gas-phase protolysis Pt(acac)2 + (CH3)3CNH2 → Pt((CH3)3CNH)(acac) + Hacac, Hacac: acetylacetone (enol), acac: acetylacetonate by ωB97M-V//ωB97X-D3(BJ) (remark: this method missed its lab check on activation energies; the saddle lies below the separated products) → ΔH‡(298 K) relative to separated reactants on the singlet surface 80.5 kJ mol⁻¹
the gas-phase oxidative addition Rh(Me-amd)(CO)2 + H2S → RhH(Me-amd)(SH)(CO)2, Me-amd: N,N'-dimethylacetamidinate by r2SCAN-D4//ωB97X-D3(BJ) (remark: the same calculation in ωB97M-V missed its lab check on activation energies) → ΔH‡(298 K) relative to separated reactants on the singlet surface 45.5 kJ mol⁻¹
the gas-phase abstraction Sc(Me-amd)Cp2 + CH3 → Sc(CH3NC(CH3)NCH2)Cp2 + CH4, Me-amd: N,N'-dimethylacetamidinate by PBE0-D3(BJ)//ωB97X-D3(BJ) (remark: the same calculation in ωB97M-V missed its lab check on activation energies) → H(TS) − H(separated reactants) at 298 K on the doublet (S = 1/2) surface 11.4 kJ mol⁻¹
protonolysis reaction B(CH3)(NH2)2(g) + NH3(g) → B(NH2)3(g) + CH4(g) by PW6B95-D3(BJ)//ωB97X-D3(BJ) (remark: the same calculation in ωB97M-V missed its lab check on activation energies) → ΔH‡(298 K) relative to separated reactants on the singlet surface 206.6 kJ mol⁻¹
gas-phase protolysis MoHCp2F + HF → MoCp2F2 + H2 by ωB97M-V//ωB97X-D3(BJ) (remark: this method missed its lab check on activation energies) → ΔH‡(298 K) relative to separated reactants on the singlet surface 169.7 kJ mol⁻¹
the gas-phase silylation SiH2I2 + SiHCl3 → SiH2ISiCl3 + HI by ωB97M-V//ωB97X-D3(BJ) (remark: not checked against measurements) → ΔH‡(298 K) relative to separated reactants on the singlet surface 238.1 kJ mol⁻¹
protonolysis reaction SiH3N(CH3)2(g) + HBr(g) → SiH2BrN(CH3)2(g) + H2(g) by ωB97M-V//ωB97X-D3(BJ) (remark: this method missed its lab check on activation energies) → ΔH‡(298 K) relative to separated reactants on the singlet surface 102.6 kJ mol⁻¹
homogeneous gas reaction SiCl(CH3)3 + GeH3 → Si(CH3)3 + GeH3Cl (abstraction route) by r2SCAN-D4//ωB97X-D3(BJ) (remark: the same calculation in ωB97M-V missed its lab check on activation energies) → H(TS) − H(separated reactants) at 298 K on the doublet (S = 1/2) surface 100.7 kJ mol⁻¹
the gas-phase protolysis Ir(CH2CHCHCH2)Cp + CH3OH → Ir(CH2CHCHCH2)(CH3O) + CpH by ωB97M-V//ωB97X-D3(BJ) (remark: this method missed its lab check on activation energies; the saddle lies below the separated products) → ΔH‡(298 K) relative to separated reactants on the singlet surface 146.3 kJ mol⁻¹
gas-phase ligand exchange via proton transfer ZrCl4 + HN(CH3)2 → Zr(N(CH3)2)Cl3 + HCl by CCSD(T)//ωB97X-D3(BJ) (remark: the same calculation in ωB97M-V missed its lab check on activation energies; the saddle lies below the separated products; its basis overbinds saddles with such heavy atoms, so the barrier is probably too low) → ΔH‡(298 K) relative to separated reactants on the singlet surface 49.3 kJ mol⁻¹
bimolecular gas-phase exchange GaH(CH3)2 + SiH4 → GaH2(CH3) + SiH3CH3 by ωB97M-V//ωB97X-D3(BJ) (remark: not checked against measurements) → ΔH‡(298 K) relative to separated reactants on the singlet surface 113.8 kJ mol⁻¹
the gas-phase protolysis PtCl2(CO)2 + HBr → PtBrCl(CO)2 + HCl by PBE0-D3(BJ)//ωB97X-D3(BJ) (remark: the same calculation in ωB97M-V missed its lab check on activation energies) → ΔH‡(298 K) relative to separated reactants on the singlet surface 44.3 kJ mol⁻¹
vapor-phase oxidative addition (OA) step Rh(CH2CHCH2)(CO)2 + CH4 → RhH(CH2CHCH2)(CH3)(CO)2 by PW6B95-D3(BJ)//ωB97X-D3(BJ) (remark: the same calculation in ωB97M-V missed its lab check on activation energies) → ΔH‡(298 K) relative to separated reactants on the singlet surface 170.6 kJ mol⁻¹
gas-phase protolysis WH2Cp2 + CH3CH2OH → WH2(CH3CH2O)Cp + CpH by PW6B95-D3(BJ)//ωB97X-D3(BJ) (remark: the same calculation in ωB97M-V missed its lab check on activation energies; part of the path wasn't followed, so the barrier may be higher) → ΔH‡(298 K) relative to separated reactants on the singlet surface 151.5 kJ mol⁻¹
gas-phase oxidative addition NbCp(CO)3 + CH3CH2I → Nb(C2H5)CpI(CO)3 by PBE0-D3(BJ)//ωB97X-D3(BJ) (remark: the same calculation in ωB97M-V missed its lab check on activation energies; backside and radical paths weren't searched) → ΔH‡(298 K) relative to separated reactants on the singlet surface 8.1 kJ mol⁻¹
Rh(acac) + HBr → RhH(acac)Br (oxidative addition, gas phase), acac: acetylacetonate by ωB97M-V//ωB97X-D3(BJ) (remark: this method missed its lab check on activation energies; a ground state's spin is unsure) → transition-state enthalpy relative to the separated reactants at 298 K for the triplet pathway -35.1 kJ mol⁻¹